Co₂In₄Tc [P4/mmm, tetragonal], (100) facet by DFT-r2SCAN -> electron work function 4.24 eV
cementite (Fe3C) [Pnma], (110) surface by DFT-r2SCAN -> electron work function 4.47 eV
CdPb₃Y₂ [Cmmm, orthorhombic], (131) facet by DFT-r2SCAN -> electron work function 3.75 eV
Ba₂S [P4/nmm, tetragonal], (112) facet by DFT-r2SCAN -> electron work function 2.12 eV